* KNbN2 [I-42d], temperature: 300, bands: hse06, carriers: holes, doping: 19: AMSET (r2SCAN's bands fitted to HSE06's, with spin-orbit coupling) Seebeck coefficient calculated with AMSET at 300 K and a hole concentration of 10¹⁹ cm⁻³ 341 uV/K
* BeSiSr [No. 187]: r2SCAN+rVV10 volume per atom 21.4 Å³ per atom